First-principles data

NiAl (nickel monoaluminide) [Pm-3m, cubic] (0.2 atomic percent excess aluminum) was studied in RPBE + transition-state theory with r2SCAN vibrations (remark: the same calculation in r2SCAN missed its lab check on diffusion in compounds; a lower path may exist), where its Arrhenius activation energy of the Ni net-transport diffusion coefficient (not the tracer one) at 300 °C equals 2.42 eV, its lg D of Ni at 100 °C, mass-transport diffusivity rather than tracer diffusivity, D in cm² s⁻¹ equals -34.8, its lg D of Ni at 300 °C, mass-transport diffusivity rather than tracer diffusivity, D in cm² s⁻¹ equals -23.4 and its lg D of Ni at 400 °C, mass-transport diffusivity rather than tracer diffusivity, D in cm² s⁻¹ equals -20.2. Within PBEsol + transition-state theory with r2SCAN vibrations, Ni5Al3 [Cmmm, orthorhombic] (no deviation from stoichiometry, axial ratio b/a greater than 1) (remark: the same calculation in r2SCAN missed its lab check on diffusion in compounds; a lower path may exist) is found to have an Arrhenius activation energy of the a-axis net-transport diffusion coefficient (not the tracer one) of Ni at 300 °C of 2.41 eV, a log10 D_Ni (cm²/s) at 100 °C, ∥ a, net transport, not tracer of -34.2, a log10 D_Ni (cm²/s) at 300 °C, ∥ a, net transport, not tracer of -22.8 and a log10 D_Ni (cm²/s) at 400 °C, ∥ a, net transport, not tracer of -19.7.